hexagonal Hf3AsSe2 [P-62m, no. 189] / phonons alone in r2SCAN, at 300 K / mean free path of electrons at 300 K in r2SCAN 5.9 nm
NbBi [P4/nmm] / phonons alone in r2SCAN, at 300 K / mean free path of electrons at 300 K in r2SCAN 5.0 nm
tetragonal NdB2C2 [P4/mbm, no. 127] / phonons alone in r2SCAN, at 300 K / mean free path of electrons at 300 K in r2SCAN 10.6 nm
Sc2Mg3N [P-3m1] / phonons alone in r2SCAN, at 300 K / mean free path of electrons at 300 K in r2SCAN 6.9 nm
tetragonal Li2Rh3As [P4/nmm, no. 129] / phonons alone in r2SCAN, at 300 K / mean free path of electrons at 300 K in r2SCAN 14.2 nm
PrNi5P2 [Immm] / phonons alone in r2SCAN, at 300 K / mean free path of electrons at 300 K in r2SCAN 3.9 nm
cubic CaMg2 [Fd-3m, no. 227] / phonons alone in r2SCAN, at 300 K / mean free path of electrons at 300 K in r2SCAN 16.0 nm
Sc3Al8Ge [Pmmm] / phonons alone in r2SCAN, at 300 K / mean free path of electrons at 300 K in r2SCAN 13.5 nm
Hf3CuBe2Ge3 [P-62m] / phonons alone in r2SCAN, at 300 K / mean free path of electrons at 300 K in r2SCAN 10.6 nm
MoZn2 [P63/mmc] / phonons alone in r2SCAN, at 300 K / mean free path of electrons at 300 K in r2SCAN 4.0 nm
hexagonal Ti2MoC2N [P63/mmc, no. 194] / phonons alone in r2SCAN, at 300 K / mean free path of electrons at 300 K in r2SCAN 1.7 nm
tetragonal Ti2CN [I41/amd, no. 141] / phonons alone in r2SCAN, at 300 K / mean free path of electrons at 300 K in r2SCAN 7.3 nm
monoclinic ScHf5N5 [C2/m, no. 12] / phonons alone in r2SCAN, at 300 K / mean free path of electrons at 300 K in r2SCAN 5.6 nm
cubic Ta3Be2GaC [Fd-3m, no. 227] / phonons alone in r2SCAN, at 300 K / mean free path of electrons at 300 K in r2SCAN 3.1 nm
ZrGa2 [Cmmm] / phonons alone in r2SCAN, at 300 K / mean free path of electrons at 300 K in r2SCAN 9.6 nm
trigonal Mg2Ni9Ge7 [P-3m1, no. 164] / phonons alone in r2SCAN, at 300 K / mean free path of electrons at 300 K in r2SCAN 6.2 nm
ε-Cu3Sn [Pmmn] / phonons alone in r2SCAN, at 300 K / mean free path of electrons at 300 K in r2SCAN 16.5 nm
cubic TiFe [Pm-3m, no. 221] / phonons alone in r2SCAN, at 300 K / mean free path of electrons at 300 K in r2SCAN 37.9 nm
orthorhombic Ta4CoSi [Cmmm, no. 65] / phonons alone in r2SCAN, at 300 K / mean free path of electrons at 300 K in r2SCAN 1.9 nm
PtSc6N4 [I4/mmm] / phonons alone in r2SCAN, at 300 K / mean free path of electrons at 300 K in r2SCAN 7.7 nm
Hf2TlC [R-3m] / phonons alone in r2SCAN, at 300 K / mean free path of electrons at 300 K in r2SCAN 16.3 nm
tetragonal SrNiGa6 [P4/mmm, no. 123] / phonons alone in r2SCAN, at 300 K / mean free path of electrons at 300 K in r2SCAN 11.0 nm
monoclinic Ti3CN2 [C2/m, no. 12] / phonons alone in r2SCAN, at 300 K / mean free path of electrons at 300 K in r2SCAN 6.3 nm
Dy2Pt2Pb [P4/mbm] / phonons alone in r2SCAN, at 300 K / mean free path of electrons at 300 K in r2SCAN 7.1 nm